[r2SCAN on PBEsol geometries] orthorhombic RhSi (Pnma), antisite mixing between the sublattices, long-range atomic order 0.76, ordered limit 1, random limit 0 (remark: the lattice partly rebuilt itself on relaxing; a cell changed shape, which a film might not allow): approximate percentage of the projected density of states at EF on Si atoms = 12 %, approximate percentage of the projected density of states at EF on Rh atoms = 88 %
[r2SCAN+rVV10] atomic F/Ru(0001), clean surface, areal density of adsorbates: 0.99 nm⁻²: surface preparation energy (distortion to the adsorption geometry) = 0.03 eV, interaction energy between the distorted adsorbate and distorted surface = -4.23 eV, nonlocal vdW term of the adsorption energy = -0.09 eV, adsorption-induced change in zero-point energy = 0.04 eV, top harmonic vibrational wavenumber of the adsorbate = 382 cm-1
[scalar-relativistic r2SCAN] pair of neutral Pd and Hg atoms in vacuum, lowest-energy state found, separate α and β spatial orbitals: ⟨S²⟩ value at R = 0.9 Å = 0.00, ⟨S²⟩ value at R = 1 Å = 2.28, ⟨S²⟩ value at R = 1.1 Å = 6.01, ⟨S²⟩ value at R = 1.2 Å = 2.33, ⟨S²⟩ value at R = 1.3 Å = 0.00, ⟨S²⟩ value at R = 1.4 Å = 0.00
[r2SCAN] wurtzite AlN with Li on 12.5% of the cation sites and P on 12.5% of the cation sites, stress-free, one quasi-random Al36Li6P6N48 cell, single domain (remark: the same calculation in r2SCAN+rVV10 missed its lab check): piezoelectric coefficient d33 = 7.4 pm/V, piezoelectric coefficient d31 = -3.0 pm/V, piezoelectric coefficient d15 = -3.1 pm/V, d33,f with in-plane substrate clamping, along c = 5.33 pm/V
[PBEsol] (2×1) reconstruction of clean Si(001), band of the Sn-H stretch of SnH3 bonded to Si (the lower in wavenumber of 2 such; one mode per cell) at the reacting site after the step SnH4(g) → SnH3* + H* (at the two atoms of one dimer (bare Si and bare Si)), simulation cell of 2.4 nm² (remark: not checked against measurements; the product may have lower forms; rough, from few k-points): integrated IR absorption intensity per cell, summed over both in-plane polarisations = 420 km/mol
[r2SCAN] cassiterite (SnO2), tantalum-on-tin substitution (TaSn), charge +1, atom: Sn with 6 O at 2.04 to 2.12 Å, 3.2 Å from the defect: ground-state q_Bader(Sn) = 2.58 e, Bader charge difference Δq of Sn (defective minus pristine crystal) = 0.00 e
[B2GP-PLYP-D3(BJ)//ωB97X-D3(BJ)] gaseous nPrCHO, name: butanal: vertical ionization energy = 10.02 eV, adiabatic IE = 9.81 eV
[B2GP-PLYP-D3(BJ)//ωB97X-D3(BJ)] gaseous AlMe(iBu), name: isobutyl(methyl)aluminium (remark: not checked against measurements): vertical ionization energy = 6.70 eV, electron affinity at the fixed neutral geometry = 0.52 eV, AEA = 0.89 eV, anion vertical detachment energy = 1.14 eV